First-principles data

compound	case	method	remark	result
amorphous SiO2 with a methylated surface, used as a model of SiOCH, having 2.8 Si-CH3 and 1.4 OH per square nanometer	reaction Mo(PhEt)2 → Mo(PhEt)* + PhEt (Mo(PhEt)2 = bis(ethylbenzene)molybdenum), 1.45 nm² surface unit cell	optB88-vdW//r2SCAN+rVV10	r2SCAN+rVV10 missed its lab check on barriers; a higher saddle may lie on the way; a lower path may exist; an approximate top, which may be no true saddle; one patch of a glass that a learned potential made; the saddle covers only part of the step; the saddle may be that of another motion; the slab may have a lower form	activation energy from the adsorbed state 2.28 eV; apparent barrier (transition state vs. separated reactants) 1.18 eV
Si(111) with one H bonded to every outermost Si atom	etch step (*Si)SiH3 + HCl(g) → *SiH + SiH3Cl(g) (HCl breaking the last Si-Si back bond), surface unit cell of 1.15 nm²	RPBE//r2SCAN+rVV10	r2SCAN+rVV10 missed its lab check on barriers	activation barrier relative to the adsorbed state 1.59 eV; energy of the transition state relative to the isolated reactants 1.65 eV; reverse activation energy from the adsorbed products 2.30 eV; overall activation barrier including product desorption (maximum energy increase from any state to a subsequent one) 1.65 eV